Calculations on orthorhombic Ti9Se2(010)/tetragonal TaNi2(001) with r2SCAN+rVV10 yield an ideal work of separation of 3.37 J m-2, a shortest interfacial contact distance of 2.25 Å and a contact potential difference (CPD) of -1.18 eV.